MACE-MPA-0 (machine-learned potential) run on B2 ZrCu, [111] axis strained uniaxially by +1.5% finished: energy relative to the unstrained cell = 1.575 meV/atom, uniaxial stress, positive in tension = 1.916 GPa
WC run on TaLuSe4 (P2/c, No. 13), +1.8% [001]/[010] shear strain finished: theoretical smallest direct gap = 0.540 eV
PET-OMat-S (machine-learned potential) run on Ce2S2Te (P-3m1, No. 164) (remark: without LO-TO splitting) finished: highest zone-center phonon frequency = 241 cm-1
DFT (PBEsol) run on Ni3O (P6322, No. 182) finished: net magnetic moment = 0.23 μB/atom
PET-OMAD-S (machine-learned potential) run on CuIr5 (P4/mmm, No. 123) finished: elastic constant C44 = 200.5 GPa, Poisson's ratio (Hill average) = 0.239, longitudinal speed of sound in a polycrystal = 5.221 km/s, transverse speed of sound in a polycrystal = 3.058 km/s, elastic Debye temperature = 421.7 K
HSE03 run on Al3RhMg2 (R-3m, No. 166), under 20 GPa pressure finished: density of states within about 0.2 eV of the Fermi level = 0.257 states/eV per atom
rev-vdW-DF2 run on GeSe (Pmma, No. 51) finished: formation energy = -0.13 eV/atom; vs measured: GeSe (Pnma): formation enthalpy = -50.3 kJ/mol (298.15 K, fluorine combustion calorimetry)
DFT (r2SCAN) run on Fe4Ag3Pt2 (Imm2), on the lattice of Fe4Ni3Pt2 finished: theoretical band gap = 0.00 eV
DFT (r2SCAN) run on ZnTe (P6422, No. 181) finished: mean electron effective mass = 0.09 m_e; vs measured: ZnTe (F-43m): electron mass = 0.12 m_e (weighted average over directions)
DFT (PBEsol) run on WTaGe2Si2 (C2/m, No. 12), under 2.5 GPa pressure finished: density of states within about 0.2 eV of the Fermi level = 0.235 states/eV per atom
DFT (PBEsol) run on Al5CuAgCo (P3m1, No. 156) finished: formation energy = -0.18 eV/atom
DFT (PBEsol) run on Co2UGe2 (I4/mmm, No. 139) finished: net magnetic moment = 0.54 μB/atom
B1WC run on In4GeSb2Te (I-42m, No. 121) (remark: doubtful: the run may have ended in a false, metastable or unconverged electronic or spin state) finished: theoretical band gap = 0.00 eV
DFT (r2SCAN) run on W5Ta4Al (P4/mmm, No. 123) finished: density of states within about 0.2 eV of the Fermi level = 0.697 states/eV per atom
DFT (PBEsol) run on SnZnCdO4 (Pmma, No. 51), [001] axis strained uniaxially by -1% finished: mean electron effective mass = 0.16 m_e
SevenNet-0 (machine-learned potential) run on Ge6SnSSe6 (R3m, No. 160) finished: formation energy = -0.26 eV/atom
DFT (PBEsol) run on La3CuPbS7 (P63) finished: bulk modulus = 60 GPa
MACE-MPA-0 (machine-learned potential) run on MgLa2ZrO6 (R-3) finished: formation energy = -3.42 eV/atom
hybrid DFT (HSE06) run on Rh2Sr2GeSi (P4mm, No. 99), ε_biax = -3% in the (001) plane finished: density of states within about 0.2 eV of the Fermi level = 0.396 states/eV per atom
DFT (r2SCAN) run on InO (Immm, No. 71) finished: volume = 18.3 Å³/atom
GFN1-xTB (tight binding) run on Al2In4P5As (P3m1, No. 156) finished: shear modulus (Hill average) = 25.18 GPa, Young's modulus (Hill average) = 66.93 GPa, elastic constant C11 = 102.4 GPa, elastic constant C12 = 48.53 GPa, elastic constant C13 = 43.31 GPa, elastic constant C33 = 111.8 GPa
hybrid DFT (HSE06) run on AlCoRuZr (F-43m, No. 216), constrained to the ZrRuCoGa lattice (remark: doubtful) finished: theoretical band gap = 0.68 eV
hybrid DFT (HSE06) run on AlCr2VB4 (Pmmm, No. 47) finished: lowest optical phonon at the zone centre (negative if imaginary) = 226.9 cm⁻¹
PET-OMat-S (machine-learned potential) run on AlMnSi (P4/nmm, No. 129) finished: shear modulus (Hill average) = 67.61 GPa, Young's modulus (Hill average) = 175.0 GPa, elastic constant C11 = 210.5 GPa, elastic constant C12 = 107.1 GPa, elastic constant C13 = 84.17 GPa, elastic constant C33 = 313.7 GPa
hybrid DFT (HSE06) run on USbBi (P4/nmm, No. 129), ε_biax = +3.6% in the (001) plane finished: net magnetic moment = 0.00 μB/atom
SevenNet-0 (machine-learned potential) run on Fe2ZrGe (Fm-3m, No. 225) finished: bulk modulus = 176 GPa
HSE12s run on PtNiCoTa (F-43m, No. 216) finished: theoretical band gap = 0.00 eV
hybrid DFT (HSE06) run on SnNiFe2 (P4/mmm, No. 123), constrained to the Ir2NiSn lattice finished: density of states within about 0.2 eV of the Fermi level = 0.350 states/eV per atom, spin polarisation near the Fermi level = -29.13 %, largest spin moment on one atom = 3.235 μB
MACE-MPA-0+D3(BJ) (machine-learned potential) run on AlGaTe3 (Cmc21, No. 36) finished: formation energy = -0.33 eV/atom
rev-vdW-DF2 run on SnTa2Te4 (Imm2, No. 44) finished: theoretical band gap = 0.00 eV
DFT (r2SCAN) run on Tl3SO3F3 (R3) finished: formation energy = -1.51 eV/atom
BLYP run on NiPtFeMn (Pmmm, No. 47), under 4.5 GPa pressure finished: net magnetic moment = 0.00 μB/atom